First-principles data

Compound	Symmetry	System	Functional	Remark	Result
V2NbC3	P-3m1	W substituting for V, 25% W	TPSS	-	DOS within ~0.4 eV of EF 0.486 states/eV per atom
VCl₃	-	2D sheet	PBE	doubtful	DOS within ~0.4 eV of EF 0.749 states/eV per atom; spin polarization around the Fermi energy 100 %
hexagonal TaWTe₄	P-6m2, #187	at a (0001) biaxial strain of -3%	LDA+SOC	doubtful	DOS within ~0.4 eV of EF 0.487 states/eV per atom
L10 NiFe	P4/mmm, #123	point defect Pt_Fe, substitution level 1/16	vdW-DF-cx	-	DOS within ~0.4 eV of EF 0.833 states/eV per atom; spin polarization around the Fermi energy -31.92 %; total magnetic moment per cell 49.01 μ_B; largest local spin magnetic moment μ_spin 2.611 μ_B
orthorhombic Hf₂ZrTiN₄	Pmmm, #47	-	PW91	-	DOS within ~0.4 eV of EF 0.337 states/eV per atom
tetragonal NbAl₂Ga	I-4m2, #119	-	r2SCAN	-	DOS within ~0.4 eV of EF 0.141 states/eV per atom
FeB-type TiSi	-	-	PBE	-	DOS within ~0.4 eV of EF 0.396 states/eV per atom
orthorhombic Ag₄In₂SnSb	Pmm2, #25	point defect Sb_Sn×, 32-atom supercell	r2SCAN+rVV10	-	DOS within ~0.4 eV of EF 0.353 states/eV per atom
NbSnS2	P63/mmc	-	revTPSS	-	DOS within ~0.4 eV of EF 0.336 states/eV per atom
cubic Ag₄Li₃Zn	Im-3m, #229	-	PBE+D3(BJ)	-	DOS within ~0.4 eV of EF 0.296 states/eV per atom
hexagonal Ti₂BSn	P6₃/mmc, #194	point defect Tiᵢ×, 32-atom supercell	PBEsol	-	DOS within ~0.4 eV of EF 0.460 states/eV per atom
(11-20)-oriented NiAs-type CrTe surface	-	8.1-Å-thick slab	r2SCAN	-	DOS within ~0.4 eV of EF 0.354 states/eV per atom; spin polarization around the Fermi energy 90.99 %; largest local spin magnetic moment μ_spin 3.945 μ_B
orthorhombic Sn₅Ge₁₁	Pmm2, #25	point defect Ga_Sn (site 1 of 3), substitution level 1/10	PBEsol	-	DOS within ~0.4 eV of EF 0.122 states/eV per atom
monoclinic Hf₂Zr₂CN₃	C2/m, #12	-	r2SCAN	-	DOS within ~0.4 eV of EF 0.272 states/eV per atom
monoclinic ZrTiSi₄	P2₁/m, #11	point defect Hf_Zr, substitution level 1/4	PBEsol	-	DOS within ~0.4 eV of EF 0.272 states/eV per atom
MgCu2ZrC2	P4/mmm	-	PBEsol	-	DOS within ~0.4 eV of EF 0.475 states/eV per atom
cubic BaMoO₃	-	point defect V_O×, 40-atom supercell	PBE	-	DOS within ~0.4 eV of EF 0.455 states/eV per atom
9R Li	-	-	vdW-DF-cx	-	DOS within ~0.4 eV of EF 0.444 states/eV per atom
trirutile Fe₂TeO₆	-	point defect Fᵢ×, 36-atom supercell	r2SCAN	not the ground state	DOS within ~0.4 eV of EF 0.136 states/eV per atom; spin polarization around the Fermi energy -71.12 %; total magnetic moment per cell 33 μ_B; largest local spin magnetic moment μ_spin 3.942 μ_B
NbWS₂Te₂	-	point defect Ta_Nb in a sheet, 25% Ta doping	PBEsol	-	DOS within ~0.4 eV of EF 0.657 states/eV per atom
orthorhombic Pd₂Si	Pnma, #62	point defect Pd_Si×, 24-atom supercell	r2SCAN	-	DOS within ~0.4 eV of EF 0.282 states/eV per atom
MoSi7C8	R3m	N substituting for C (site 1 of 8), 3.12% N	GFN1-xTB (tight binding)	-	DOS within ~0.4 eV of EF 0.142 states/eV per atom
TiTaW2Mo4	R-3m	Fe substituting for Ti, 1 in 4	r2SCAN	-	DOS within ~0.4 eV of EF 0.554 states/eV per atom; spin polarization around the Fermi energy 5.13 %; largest local spin magnetic moment μ_spin 2.518 μ_B
CSi7	P-4m2	neutral Si-on-C antisite, 32-atom cell	PBEsol	-	DOS within ~0.4 eV of EF 0.086 states/eV per atom
trigonal Al₄N₃P	P3m1, #156	point defect Ge_P, substitution level 1/4	PBEsol	-	DOS within ~0.4 eV of EF 0.121 states/eV per atom
Si3C	P-4m2	B substituting for C, 1 in 8	r2SCAN	doubtful	DOS within ~0.4 eV of EF 0.145 states/eV per atom
monoclinic SnSi₄Ge₅	Cm, #8	point defect V_Ge× (site 4 of 5), 30-atom supercell	PBEsol	-	DOS within ~0.4 eV of EF 0.202 states/eV per atom
orthorhombic MnAsO₄	Cmcm, #63	-	PBE	-	DOS within ~0.4 eV of EF 0.143 states/eV per atom; largest local spin magnetic moment μ_spin 3.642 μ_B
rocksalt CdO	-	-	PBE+D3(BJ)	doubtful	DOS within ~0.4 eV of EF 0.044 states/eV per atom
cubic SrPd₃O₄	Pm-3n, #223	point defect Sr_Pd×, 32-atom supercell	r2SCAN	-	DOS within ~0.4 eV of EF 0.157 states/eV per atom
Sn3Ge5	R3	Si substituting for Ge (next to 4 Ge), 1 in 20	PBE	-	DOS within ~0.4 eV of EF 0.365 states/eV per atom
hexagonal Rh	P6₃/mmc, #194	point defect Oᵢ×, 36-atom supercell	r2SCAN	-	DOS within ~0.4 eV of EF 1.367 states/eV per atom